Calculated properties

MoPt$_{2}$Ag (space group P4/mmm, No. 123) by optB88-vdW (remark: doubtful: it includes the strain energy of another functional's geometry) -> formation energy from the elements -0.21 eV/atom